Formula	Case	Theory	Remark	Result
amorphous SiO2 with Si-bound CH3 groups at an areal density of 4.1 nm⁻²	reaction RuO4 → RuO4 (which only trades O with the surface, and is left with no bond to it), cell footprint 1.45 nm², gas pressure set to 10 Pa	transition-state theory on rev-vdW-DF2//r2SCAN+rVV10	this method missed its lab check on sticking probabilities; a lower path may exist; a lower, reacted state exists; a product has no bond to the surface, and might desorb; may include the release of crowding strain; one patch of a glass that a learned potential made; other bonds change too; the saddle may be that of another motion; the slab may have a lower form; with estimated vibrations	log10 of the net rate per site in s⁻¹ at 150 °C, ignoring competing reactions -23.7; log10 of the net rate per site in s⁻¹ at 250 °C, ignoring competing reactions -19.2; log10 of the net rate per site in s⁻¹ at 350 °C, ignoring competing reactions -16.0; log10 of the net rate per site in s⁻¹ at 450 °C, ignoring competing reactions -13.7
amorphous Si3N4 surface with 4.3 NH2 nm⁻² and 4.3 NH nm⁻²	reaction [C4H10O3Si]H* + HfCl4 → [C4H10O3Si]HfCl3* + HCl at a full inhibitor layer of butyltrihydroxysilane (bound by Si(nBu)(OH)3 + NH2* → SiC4H11O3* + NH3; 3.4 per nm²), less one molecule per cell,, cell footprint 1.16 nm², gas pressure set to 10 Pa	transition-state theory on ωB97M-V//r2SCAN+rVV10	not checked against measurements; its edge-sharing tetrahedra may be unusually reactive; no saddle was found; one patch of a glass that a learned potential made; the products lie above the transition state; the reference layer relaxed to a lower form; the slab has a lower form; with estimated vibrations	log10 of the net rate per site in s⁻¹ at 150 °C, ignoring competing reactions 1.1; log10 of the net rate per site in s⁻¹ at 250 °C, ignoring competing reactions 3.6; log10 of the net rate per site in s⁻¹ at 350 °C, ignoring competing reactions 4.1